Q: What does a search for hops corrected in HSE06 (with a learned potential, which alone relaxed some or all structures) give for Mg3NiO4 (Pm-3m) (ion: O, by: vacancy, directions: 3) (remark: here with no correction for the supercell's size)?
A: The O vacancy migration barrier for 3D diffusion (HSE06) is 2.31 eV.

Q: What does HSE06 (on a learned potential's structures, which DFT didn't relax again where its forces were small, with any size correction from that potential's own relaxations, and in HSE06's lattice) give for wolframite-type scandium niobate (remark: here with no correction for the supercell's size)?
A: The O vacancy migration barrier for 3D diffusion (HSE06) is 1.58 eV.